First-principles data

When Ge(100) slab with O surface coverage of 0.8 atoms per square nanometre, built from the bare p(2×2) surface with buckled dimers (simulation cell with a 1.28 nm² cross-section parallel to the surface) is calculated with r2SCAN+rVV10 (remark: a rebuilt layer, which a real surface needn't reach; from a provisional projection), the mean ICOHP of the intact back bonds to Ge before the modification (surface Ge bonded to 1 O of the added atoms) is -4.96 eV and the mean ICOHP of the intact back bonds to Ge after the modification (surface Ge bonded to 1 O of the added atoms) is -4.77 eV.